DFT results

HSE gives a nearest-neighbor Ti_Si–V_C pair in 4H-SiC in P63mc (4H polytype, charge +1, spin 1/2, on the hexagonal site of C and the quasi-cubic site of Si, about Cs symmetry, nucleus: C with 4 Si at 1.88 to 1.90 Å, 5.74 Å from the atom with the most spin) an A_iso(¹³C) of 7.84 MHz, an anisotropic ¹³C HFC A_aniso (A∥ = A_iso + 2A_aniso) of 1.24 MHz, a net spin within the atom's Voronoi cell of 0.012 electrons, a net s-electron spin within the atom's projector augmented-wave sphere of 0.001 electrons and an integrated p spin density inside the atomic PAW sphere of 0.006 electrons. r2SCAN on HSE06 geometries gives F on C's site in C in Fd-3m (charge 0, spin 3/2, about C3v symmetry, nucleus: C with 3 C at 1.47 to 1.48 Å, with the most spin, mean of 3 alike) (remark: a state with opposed spins is lower; not HSE06's ground state; in a test radical the isotropic part was over 25% off the all-electron value) an A_iso(¹³C) of 71.0 MHz and an anisotropic ¹³C HFC A_aniso (A∥ = A_iso + 2A_aniso) of 28.6 MHz.